crystal, space group, system, method, remark, substitution energy [eV]
Mg2PdO4, Imma, "Be substituting for Mg (6-fold site), 1 in 16", r²SCAN+D3(BJ), -, 1.50
Nb3Se4, "P6_3/m, #176", "Lu atom occupying a Nb lattice site (LuNb), 1 in 12", PET-OMat-S (machine-learned potential), -, -1.23
RuAg2Zn5, "C2/m, #12", "Ga atom occupying a Zn lattice site (GaZn) (next to 4 Ru and 8 Zn), 1 in 20", r2SCAN, -, 0.03
GeSe2, "Fdd2, #43", "C atom occupying a Ge lattice site (CGe) (site 1 of 2), 1 in 12", r2SCAN, -, 3.31
Mn3Fe4, "R3, #146", "Ru atom occupying a Fe lattice site (RuFe) (site 2 of 2), 1 in 20", rMS-RPBEl, doubtful: it includes the strain energy of another functional's geometry, 4.69
CdAs2, "I4_122, #98", "Ca atom occupying a Cd lattice site (CaCd), 1 in 16", LDA, doubtful: it includes the strain energy of another functional's geometry, -1.90
L12 AuCu3, "Pm-3m, #221", "Nb atom occupying a Cu lattice site (NbCu), 1 in 24", PET-OMAD-S (machine-learned potential), -, 0.75
Ba2NiSbO6, "Fm-3m, #225", "Sn atom occupying a Sb lattice site (SnSb), 1 in 4", HSE06, doubtful: it includes the strain energy of another functional's geometry, 0.28
1T-TiSe2, "P-3m1, #164", "Sn atom occupying a Se lattice site (SnSe), 1 in 18", r²SCAN+rVV10, -, 2.38
beta-InSe, "P6_3/mmc, #194", "W atom occupying an In lattice site (WIn), 1 in 16", LDA, doubtful: it includes the strain energy of another functional's geometry, 4.10
CaSiO3-walstromite, -, "Pd atom occupying a Si lattice site (PdSi) (site 2 of 3), 1 in 6", HSE06, -, 10.32
PdNb2S4Se2, C2/m, "Au substituting for Pd, 1 in 5", r2SCAN, doubtful: it includes the strain energy of another functional's geometry, 1.09
Mo, -, "Ag substitutional (AgMo), 1 in 32", PBEsol, doubtful, 1.72
Rh3Zn, "R-3m, #166", "In atom occupying a Zn lattice site (InZn) (site 2 of 2), 1 in 9", PET-OMAD-S (machine-learned potential), -, 0.10
CaCuSb, "P6_3/mmc, #194", "Sr atom occupying a Ca lattice site (SrCa), 1 in 8", PBEsol, -, 0.00
Ge5Si, "P31m, #157", "Ga atom occupying a Si lattice site (GaSi), 1 in 6", LDA, doubtful: it includes the strain energy of another functional's geometry, -0.05